DFT results

Q: What does rev-vdW-DF2 give for the reaction cyclo[C(CH2CH3)(SiH3)CHCHCHCH]* → cyclo[C(CH2CH3)(SiH2)CHCHCHCH]* + H* on Ni/Si-terminated NiSi(010) (axes b < a < c) (remark: not checked against measurements)?
A: The ΔE<sub>rxn</sub> (species adsorbed separately) is -0.48 eV.

Task: estimate the DFT-r2SCAN result for F_O in amorphous In-Ga-Zn-O (In:Ga:Zn = 1:3:6) (charge -1, as a fluoride ion, with two electrons trapped near it, with F bonded to Zn at 2.01 Å, Ga at 2.03 Å) (remark: a learned potential made the glass; the ion has left its site, so it's more like an interstitial near a neutral vacancy).
Answer: highest harmonic LVM wavenumber of the defect in a rigid host 345 cm⁻¹ and Bader partial charge on that fluorine -0.81 e

Q: What does r2SCAN+rVV10 give for Zn-substituted, oxygen-deficient TiO<sub>2</sub> (α-PbO<sub>2</sub> type, 1 Ti replaced and 1 O removed per 8 f.u.) (minimum-energy configuration among those examined, symmetry P1, at zero applied stress) (remark: not checked against measurements; the α-PbO2-type cell's phonons weren't tested)?
A: The mean distance between titanium and its coordinating neighbours is 1.920 Å, the effective coordination number of Ti is 5.2, the mean distance between zinc and its coordinating neighbours is 1.943 Å and the effective coordination number of Zn is 4.

Q: What does ωB97M-V/SMD//B3LYP-D4 with 12 explicit outer waters give for [Ag(NH<sub>2</sub>OH)(OH)](aq) (linear, singlet, ligand bound by 1 amine N, protonated at O on N; ligand, in any protonation state: hydroxylamine)?
A: The summed IAO partial charge of the outer waters is -0.12 e.